At the r²SCAN+rVV10 level, Y2S (space group P4/nmm) shows a distance between the nearest yttrium and sulfur atoms of 2.72 Å. At the DFT (r2SCAN) level, Ti$_4$CrRh$_3$ (space group No. 123) shows a computed electronic band gap of 0.00 eV. At the DFT (r2SCAN) level, Sc$_6$Se$_5$ (space group No. 12) shows an unscreened Drude plasma energy of 2.26 eV, a smallest principal value of unscreened ħω_p of 2.20 eV, a lowest plasmon energy ħω_pl of 11.98 eV, a localised surface plasmon Q factor (−ε$_1$/ε$_2$) for 633 nm light of 0.86, a solar absorptance of an opaque sample of 40 % and a visible light transmission (VLT) through a 10 nm film of 53 %. According to DFT (r2SCAN), Ca$_2$MgPd$_4$Sb$_3$ (space group No. 115) has a Fermi-level density of states of 0.42 per eV per atom. At the DFT (r2SCAN) level, La2RhPt3P4 (space group P-4m2) shows a Fermi-level density of states of 0.34 per eV per atom. At the DFT (r2SCAN) level, Ti$_2$Ta$_4$Nb (space group No. 2) shows a density of states at the Fermi level with spin-orbit coupling of 1.30 per eV per atom and a cohesive energy per atom with spin-orbit coupling (SOC) of 6.49 eV atom⁻¹. At the r²SCAN+rVV10 level, SrZnBr$_4$ (space group No. 88) shows a mean atomic volume of 29.5 Å3/atom. According to DFT (r2SCAN), Rh$_6$Ga$_5$Al (space group No. 71) has a shear modulus of 76.0 GPa, an E-modulus of 204 GPa, a transverse contraction ratio of 0.34, a ρ$_{calc}$ of 10.2 g/cc, a B of 212 GPa and an A$_U$ of 0.26.